With DFT-PBEsol, we obtain for Ag2 Cu3 Se4 [P-43m] (remark: doubtful) a DOS near E_F (about ±0.2 eV) of 0.730 states/eV per atom. Calculations on Al2 Co1 Ni1 [Cm] with DFT-PBEsol yield a mean atomic volume of 11.8 A^3/atom. With DFT-r2SCAN, we obtain for Ca2 O6 Ru1 Zr1 [P4/mmm] a magnetic moment per atom of 0.21 μB per atom. With PET-OMat-S (machine-learned potential), we obtain for Ge1 Si3 Ti3 Zr1 [Pm] (+3.6% equibiaxial strain in (001), other strain components zero) an E_strain of 39.70 meV atom⁻¹ and a direction-averaged in-plane stress σ_ip (positive for tension) of 10.18 GPa.